{"compound": "interstitial H near the interface of HfO2/SiO2 on Si0.75Ge0.25(001) strained to Si", "system": "0.0 Å into the Si0.75Ge0.25 from interface 1, the upper (001) face of Si0.75Ge0.25 against SiO2, bonded to 1 Ge + 1 Si at charge +1, bonded to 1 Si at charge -1", "method": "HSE06 hybrid DFT", "remark": "one site in one model; this method missed its lab check; includes rebonding", "defect transition level above the valence band of Si0.75Ge0.25 for charge +1 → 0, without lattice relaxation after the transition [eV]": 0.88, "E_relax after vertical transition (+1 → 0) [eV]": 0.37, "defect transition level above the valence band of Si0.75Ge0.25 for charge 0 → +1, without lattice relaxation after the transition [eV]": 0.15, "E_relax after vertical transition (0 → +1) [eV]": 0.35, "total mass-weighted displacement, +1/0 [amu^½ Å]": 6.3}